Ba3HfTi2O9 in P4/mmm, +4.5% shear, axes [100] and [001] by PBE+U -> E_strain 9.595 meV per atom, shear stress 4.969 GPa